Simulation summary

With GGA-PBE, we obtain for orthorhombic MnCoPtNi (No. 25) (biaxially strained by +1% in the (100) plane) a calculated E<sub>gap</sub> of 0.00 eV. With GGA-PBEsol, we obtain for Pb2CdSn3Te6 (P4/mmm) (+1% uniaxial strain along [110]) a lattice constant a of 4.473 Å, a unit-cell parameter c of 18.78 Å, a density of 7.284 g/cm³, a mean nearest-neighbor separation of 3.078 Å, a minimum first-shell distance around Sn of 3.050 Å and a maximum distance from Sn to its first-shell neighbors of 3.184 Å.